{"formula": "Mg2SnSiN4", "sg": "Pmn21", "xc": "DFT (r2SCAN)", "calculated energy gap [eV]": 2.20}
{"formula": "ZrNb2C3", "sg": "P-3m1", "xc": "DFT (r2SCAN)", "calculated energy gap [eV]": 0.00}
{"formula": "WB4", "sg": "P63/mmc", "case": "gap: HSE06, wavelength: 193, period: 100, width: 30, height: 250", "xc": "Meep, on r²SCAN", "wire grid polarizer contrast ratio at 193 nm [dB]": 51.3, "pass-axis transmittance of the wire grid at 193 nm [%]": 9}
{"formula": "Y4Si2O7S3", "sg": "I41/amd", "xc": "DFT (r2SCAN)", "calculated energy gap [eV]": 2.97, "experimental value": "band gap = 3.6 eV (approximate)"}